LAK on r2SCAN geometries predicts that a Zn atom (bonded to 4 O; 3.47 Å from the defect) at an O vacancy with two H 4.3 Å away (charge 0; as two H on metals; the missing O was bonded to 4 In; the metals nearest to the vacant site are In at 2.2 Å, In at 2.7 Å, In at 2.7 Å, In at 2.9 Å and Zn at 3.0 Å) in amorphous In-Zn oxide (In:Zn = 1:2) (remark: such values missed their lab check; a learned potential made the glass; includes a lasting rearrangement of the glass) has a quadrupole coupling C_Q of ⁶⁷Zn of 24.9 MHz.
LAK on r2SCAN geometries predicts that a Zn atom (bonded to 4 O at 1.95 to 2.04 Å) in amorphous In-Zn-O with In:Zn = 1:5 (defect-free, quenched sample 5) (remark: such values missed their lab check; a learned potential made the glass) has a quadrupole coupling C_Q of ⁶⁷Zn of 33.3 MHz.